TmPd₆Bi (P4/mmm) by DFT (r2SCAN) -> atomic volume 16.9 Å³/atom